DFT results

1. reaction HfH(NH2)(Cp)* → Hf(NH2)(Cp)* + H* on Hf/N-terminated HfN(100): rev-vdW-DF2 r(Hf···H) of the scissile bond in the transition structure 3.37 angstrom, modulus of the imaginary harmonic frequency of the transition structure on a rigid slab 346 cm^-1, net Bader charge of the adsorbate at the transition state -0.56 e, change in forward activation energy on including zero-point energy -0.07 eV